First-principles data

We ran r2SCAN on BaAlH2 (space group #166) and found that its theoretical bandgap energy is 0.38 eV.